DFT results

According to DFT-LDA, BaPbCa2Te4 [#123] (remark: doubtful: it includes the strain energy of another functional's geometry) has an E_mix (ref. BaCaTe2 and PbCaTe2, both P4/mmm) of 20.85 meV per atom.